Compound	Symmetry	System	Theory	Work function [eV]
CuGdGe	P6_3/mmc	(11-20) slab, 8.4 Å film	r2SCAN	3.8
Ni2SnZr2	P4_2/mnm	(100) slab, 10.5 Å film	r2SCAN	3.6
Co3NiRh2	P3m1	(11-20) slab, 7.7 Å film	PBEsol	4.6
C3Ta2Zr	C2/c	(010) slab, 14.3 Å film	MVS	3.1